[r2SCAN+rVV10] TiN/o-ZrO2/TiN stack in short circuit ((001)-oriented Pca2_1 film, Ti-terminated (111) electrodes), 8 cation planes thick, rock-salt TiN strained to fit the film, abrupt single-domain model, polarization counted from cubic fluorite, with 1/2 O added for each outermost cation at its top interface, at the bottom electrode (remark: this method missed its lab check; a band edge is near the Fermi level in r2SCAN+rVV10, so carriers may spill into the film; includes any change in the interface's bonding): effective screening length = 0.061 Å